DFT results

With r²SCAN, we obtain for AlOSc3 in Pm-3m, cubic a density of 3.54 g/cm³, an energy above competing phases of -39 meV/atom, a cohesive energy of 5.27 eV/atom and a states at Fermi level of 0.64 per eV per atom.
With r²SCAN, we obtain for NdFe5Ga7 in Imm2 a density of 7.79 g/cm³, an energy above competing phases of 25 meV/atom and a states at Fermi level of 0.45 per eV per atom.
Calculations on CsAgZrTe3 in Cmcm with r2SCAN+rVV10 yield a density of 5.98 g/cm³, an energy above competing phases of 29 meV/atom and a cohesive energy of 3.85 eV/atom.
With r²SCAN, we obtain for Na2Pt4Sb3 in Cmce a density of 10.79 g/cm³, an energy above competing phases of 53 meV/atom, a cohesive energy of 4.08 eV/atom and a states at Fermi level of 0.39 per eV per atom.
Calculations on Ca3N3Si in R-3, rhombohedral with r²SCAN yield a density of 2.95 g/cm³, an energy above competing phases of 3 meV/atom and a cohesive energy of 4.87 eV/atom.
Calculations on distrontium cuprate (Sr2CuO3) in Immm, orthorhombic with r2SCAN+U yield a density of 5.47 g/cm³ and an energy above competing phases of -30 meV/atom.
Calculations on Cu9In11Se20 in I-4 with r2SCAN+rVV10 yield a density of 5.67 g/cm³, an energy above competing phases of 46 meV/atom and a cohesive energy of 3.51 eV/atom.
Calculations on GeO5SnSr in C2/c, monoclinic with r2SCAN+rVV10 yield a density of 5.57 g/cm³, an energy above competing phases of -24 meV/atom and a cohesive energy of 5.33 eV/atom.